* Cu3P (Pm-3m): TASK hole mass (harmonic mean over directions) 0.865 m_e
* MnFe₄Pt₁₅ (No. 123): SOGGA density of states within about 0.4 eV of the Fermi level 1.036 states/eV per atom, spin polarisation near the Fermi level -30.55 %, largest spin moment on one atom 3.784 μB
* Sn₃Zn₂SeTe₄ (No. 160): rMS-RPBEl (remark: doubtful: it includes the strain energy of another functional's geometry) energy of formation -0.21 eV/atom
* MnFe₂MgN (No. 123), +1% equibiaxial strain in (001): LDA density of states within about 0.2 eV of the Fermi level 0.929 states/eV per atom, spin polarisation near the Fermi level -8.59 %, largest spin moment on one atom 1.263 μB